{"formula": "rock-salt MgO with 2 Y on Mg sites and 1 Mg vacancy in a 16-formula-unit supercell", "case": "lowest arrangement found, stress-free, space group C2", "xc": "PBEsol", "remark": "not checked against measurements", "calculated band-gap energy [eV]": 4.30}
{"formula": "polar orthorhombic HfO2 (space group 29) with cation-site Lu at 6.25% and compensating O vacancies on 1.56% of the O sublattice", "case": "(111) film at -2% biaxial strain, one quasi-random Hf30Lu2O63 cell", "xc": "HSE06 on r2SCAN+rVV10 geometries", "remark": "not checked against measurements", "calculated band-gap energy (counting any defect levels) [eV]": 4.89}
{"formula": "polar orthorhombic HfO2 (space group Pca2_1) with 6.25% of the cations replaced by Mg and 6.25% by Mo", "case": "stress-free, one quasi-random Hf28Mg2Mo2O64 cell, uniform polarization reversal through the tetragonal structure", "xc": "HSE06 on r2SCAN+rVV10 geometries", "remark": "the tetragonal structure is distorted", "calculated band-gap energy (at the transition state) [eV]": 3.47}
{"formula": "polar orthorhombic (Pca21) ZrO2 with Zn on 3.12% of the cation sites and compensating vacancies on 1.56% of the O sites", "case": "clamped to the polar phase's (111) plane at +2% biaxial strain, in its own lowest orientation, one quasi-random Zr31ZnO63 cell", "xc": "HSE06 on r2SCAN+rVV10 geometries", "remark": "not checked against measurements", "calculated band-gap energy (counting any defect levels) [eV]": 5.04}
{"formula": "Sr/Sn co-doped zinc-blende AlN (8.33% Sr and 8.33% Sn, as fractions of cation sites)", "case": "stress-free, one quasi-random Al40Sr4Sn4N48 cell", "xc": "r2SCAN", "remark": "the same calculation in HSE06 missed its lab check", "calculated band-gap energy (counting any defect levels) [eV]": 2.04}
{"formula": "wurtzite GaN with 16.7% Ca and 16.7% Si on the cation sublattice", "case": "(0001) film at +2% biaxial strain, one quasi-random Ga32Ca8Si8N48 cell, uniform polarization reversal through the layered hexagonal structure", "xc": "HSE06 on r2SCAN+rVV10 geometries", "calculated band-gap energy (at the transition state) [eV]": 2.39}
{"formula": "polar orthorhombic HfO2 (space group 29) with cation-site In at 6.25% and compensating O vacancies on 1.56% of the O sublattice", "case": "clamped to the polar phase's (001) plane at +2% biaxial strain, in its own lowest orientation, one quasi-random Hf30In2O63 cell", "xc": "PBEsol", "remark": "not checked against measurements", "calculated band-gap energy (counting any defect levels) [eV]": 3.50}
{"formula": "antipolar orthorhombic (Pbca) Hf0.5Zr0.5O2 with La on 9.38% of the cation sites and P on 9.38% of the cation sites", "case": "stress-free, one quasi-random Hf13Zr13La3P3O64 cell", "xc": "HSE06 on r2SCAN+rVV10 geometries", "remark": "not checked against measurements", "calculated band-gap energy (counting any defect levels) [eV]": 5.14}
{"formula": "wurtzite AlN with 12.5% Li and 12.5% Ta on the cation sublattice", "case": "stress-free, one quasi-random Al36Li6Ta6N48 cell, uniform polarization reversal through the layered hexagonal structure", "xc": "HSE06 on r2SCAN+rVV10 geometries", "calculated band-gap energy (at the transition state) [eV]": 1.30}
{"formula": "polar orthorhombic HfO2 (space group Pca2_1) with 6.25% of the cations replaced by Y and 6.25% by P", "case": "stress-free, one quasi-random Hf28Y2P2O64 cell, uniform polarization reversal with oxygen crossing the cation planes, through Pbcm", "xc": "HSE06 on r2SCAN+rVV10 geometries", "calculated band-gap energy (at the transition state) [eV]": 3.86}
{"formula": "zinc-doped zinc blende BeO, 50 at.% on the cation sublattice", "case": "stress-free, one quasi-random Be24Zn24O48 cell", "xc": "r2SCAN", "remark": "the same calculation in HSE06 missed its lab check", "calculated band-gap energy (counting any defect levels) [eV]": 2.99}
{"formula": "antipolar orthorhombic (Pbca) HfO2 with Al on 3.12% of the cation sites and V on 3.12% of the cation sites", "case": "stress-free, one quasi-random Hf30AlVO64 cell", "xc": "PBEsol", "remark": "not checked against measurements", "calculated band-gap energy (counting any defect levels) [eV]": 1.77}
{"formula": "anatase TiO2:Lu,H (1 Lu replacing Ti, 1 interstitial H, 16-formula-unit cell)", "case": "lowest arrangement found, stress-free, space group Pm", "xc": "DD-PBE0 on r2SCAN+rVV10 geometries", "remark": "not checked against measurements; 4f levels left out", "calculated band-gap energy [eV]": 3.62}
{"formula": "lanthanum–silicon co-doped tetragonal HfO2 (P42/nmc), on 12.5% and 6.25% of cation sites respectively, with 3.12% of O sites vacant as compensation", "case": "stress-free, one quasi-random Hf26La4Si2O62 cell", "xc": "HSE06 on r2SCAN+rVV10 geometries", "remark": "not checked against measurements; the tetragonal cell is distorted, and is tetragonal only on average", "calculated band-gap energy (counting any defect levels) [eV]": 5.75}
{"formula": "polar orthorhombic Hf0.5Zr0.5O2 (space group 29) with cation-site Sr at 3.12% and compensating O vacancies on 1.56% of the O sublattice", "case": "clamped to the polar phase's (001) plane at +2% biaxial strain, in its own lowest orientation, one quasi-random Zr16Hf15SrO63 cell", "xc": "r2SCAN+rVV10", "remark": "not checked against measurements", "calculated band-gap energy (counting any defect levels) [eV]": 4.07}
{"formula": "polar orthorhombic Hf0.5Zr0.5O2 (space group Pca2_1) with 6.25% of the cations replaced by Ba and 12.5% by Ta", "case": "stress-free, one quasi-random Hf13Zr13Ta4Ba2O64 cell, uniform polarization reversal through the tetragonal structure", "xc": "HSE06 on r2SCAN+rVV10 geometries", "calculated band-gap energy (at the transition state) [eV]": 4.89}